{"compound": "lautite (CuAsS)", "space_group": "Pnma", "system": "(100) surface, sites: 1", "method": "RPA, on RPBE's structures", "RPA adsorption energy of OOH [eV]": 4.33}
{"compound": "cubic Au7Sb", "space_group": "Fm-3m, no. 225", "system": "(111)-oriented surface, sites: 1", "method": "RPA, on RPBE's structures", "RPA adsorption energy of OOH [eV]": 4.03}